First-principles data

CaMnIrP2 (I-4m2, No. 119) by DFT-r2SCAN → incompressibility 109 GPa
Cu2MnGeTe2S2 (C2) by DFT-r2SCAN → effective mass of electrons 0.33 m_e